At the HSE06 on r2SCAN geometries level, InAlP2, P-4m2 phase, with 6.25% of P replaced by C (1.4 × 10^21 cm^-3) (non-SOC calculation, ordered alloy host at its undoped r2SCAN lattice constants, periodic neutral impurity array) (remark: not checked against measurements) shows an energy of the electron valley a fraction 0.21 from Γ toward Z, referenced to the CBM, undoped host of 0.136 eV, a Δ(E_valley − E_CBM) on doping for the conduction valley at fraction 0.21 from Γ toward Z of -0.074 eV, a R-valley energy referenced to the CBM in the undoped host of 0.327 eV and a doped-minus-undoped energy of the conduction valley at R relative to the conduction band edge of -0.061 eV.
At the r2SCAN level, InAlP2 (P-4m2) at a substitutional Zn doping level of 1.4×10²¹/cm³ (12.5% of In positions) (non-SOC calculation, ordered alloy host at its undoped r2SCAN lattice constants, periodic neutral impurity array) (remark: not checked against measurements) shows an energy of the electron valley a fraction 0.21 from Γ toward Z, referenced to the CBM, undoped host of 0.134 eV, a Δ(E_valley − E_CBM) on doping for the conduction valley at fraction 0.21 from Γ toward Z of -0.021 eV, a R-valley energy referenced to the CBM in the undoped host of 0.267 eV and a doped-minus-undoped energy of the conduction valley at R relative to the conduction band edge of -0.018 eV.
According to LAK on r2SCAN geometries, InAlP2 (P-4m2) with Mg on 12.5% of the Al sites (1.4×10²¹ cm⁻³) (ordered alloy, periodic array of neutral dopants, at the undoped r2SCAN lattice, no spin-orbit coupling) (remark: not checked against measurements) has an energy of the electron valley a fraction 0.21 from Γ toward Z, referenced to the CBM, undoped host of 0.137 eV, a Δ(E_valley − E_CBM) on doping for the conduction valley at fraction 0.21 from Γ toward Z of 0.018 eV, a R-valley energy referenced to the CBM in the undoped host of 0.324 eV and a doped-minus-undoped energy of the conduction valley at R relative to the conduction band edge of -0.033 eV.
At the LAK on r2SCAN geometries level, P-4m2 InAlP2 with 3.4×10²⁰ Be atoms/cm³ occupying 3.12% of the In positions (non-SOC calculation, ordered alloy host at its undoped r2SCAN lattice constants, periodic neutral impurity array) (remark: not checked against measurements) shows an energy of the electron valley a fraction 0.21 from Γ toward Z, referenced to the CBM, undoped host of 0.137 eV, a Δ(E_valley − E_CBM) on doping for the conduction valley at fraction 0.21 from Γ toward Z of -0.009 eV, a R-valley energy referenced to the CBM in the undoped host of 0.323 eV and a doped-minus-undoped energy of the conduction valley at R relative to the conduction band edge of -0.014 eV.